First-principles data

## cubic SnP2O7 (Pa-3, #205)
r²SCAN results
electrons per atom (filled shells, Sn 5s): 0.5
band centre from the valence band top (filled shells, Sn 5s): -8.92 eV
electrons per atom (filled shells, Sn 5p): 0.9
band centre from the valence band top (filled shells, Sn 5p): -6.03 eV
electrons per atom (filled shells, P 3p): 1.1
band centre from the valence band top (filled shells, P 3p): -5.44 eV

## Sn1 Zr3 (Pm-3m, #221)
r²SCAN results
electrons per atom (filled shells, Zr 4d): 3.1
band centre from the Fermi level (filled shells, Zr 4d): -1.63 eV
electrons per atom (filled shells, Sn 5s): 1.3
band centre from the Fermi level (filled shells, Sn 5s): -8.23 eV
electrons per atom (filled shells, Sn 5p): 3.1
band centre from the Fermi level (filled shells, Sn 5p): -3.06 eV

## Ga1 Ir2 Zr1 (I4/mmm, #139)
r²SCAN results
electrons per atom (filled shells, Ir 5d): 8.0
band centre from the Fermi level (filled shells, Ir 5d): -3.01 eV
electrons per atom (filled shells, Zr 4d): 3.0
band centre from the Fermi level (filled shells, Zr 4d): -3.45 eV
electrons per atom (filled shells, Ga 4s): 1.2
band centre from the Fermi level (filled shells, Ga 4s): -7.54 eV

## Pt4 Y1 (Imma, #74)
r²SCAN results
electrons per atom (filled shells, Y 4d): 2.1
band centre from the Fermi level (filled shells, Y 4d): -3.29 eV
electrons per atom (filled shells, Pt 5d): 9.0
band centre from the Fermi level (filled shells, Pt 5d): -3.15 eV

## Ba4 O12 Rh3 Zr1 (R-3m, #166)
r²SCAN results
electrons per atom (filled shells, O 2p): 5.0
band centre from the Fermi level (filled shells, O 2p): -3.22 eV

## Co1 Ga5 Sc3 (P-62m, #189)
r²SCAN results
electrons per atom (filled shells, Sc 3d): 1.8
band centre from the Fermi level (filled shells, Sc 3d): -1.73 eV
electrons per atom (filled shells, Co 3d): 8.0
band centre from the Fermi level (filled shells, Co 3d): -1.26 eV
electrons per atom (filled shells, Ga 4s): 1.0
band centre from the Fermi level (filled shells, Ga 4s): -6.81 eV

## Au1 Se1 Te1 (P3m1, #156)
r2SCAN+rVV10 results
electrons per atom (filled shells, Se 4p): 4.4
band centre from the Fermi level (filled shells, Se 4p): -3.63 eV

## Fr1 O4 Rb1 (C2/m, #12)
r²SCAN results
electrons per atom (filled shells, Rb 4p): 6.0
band centre from the valence band top (filled shells, Rb 4p): -10.79 eV
electrons per atom (filled shells, O 2p): 4.3
band centre from the valence band top (filled shells, O 2p): -4.54 eV